First-principles data

We ran r2SCAN+rVV10 on the band of the O-H stretch of weakly hydrogen-bonded OH bonded to two Al (the higher in wavenumber of 2 such; one mode per cell) at the reacting site before the step O-SiMe3* + ZnEt2 → O-ZnEt* + SiMe3Et (earlier: SiMe3(NMe2) binds at O-H and loses NMe2 as HNMe2) on hydroxylated α-Al<sub>2</sub>O<sub>3</sub>(0001) surface with 15.3 bridging OH groups per nm² (supercell cross-section 1.4 nm²) (remark: such values missed their lab check in r2SCAN+rVV10) and found that its harmonic vibrational frequency is 3890 cm-1 and its harmonic vibrational frequency upon H-to-D isotopic substitution is 2831 cm-1.